According to DFT-LDA, SrBa$_{2}$SO$_{6}$ [Fm$\bar{3}$m] (under an applied pressure of 3 GPa) has a volume of 13 Å³ per atom.

At the r2SCAN-L level, SnAu$_{2}$Cu$_{3}$ [C2/m] shows a density of states within about 0.2 eV of the Fermi level of 0.305 states/eV per atom.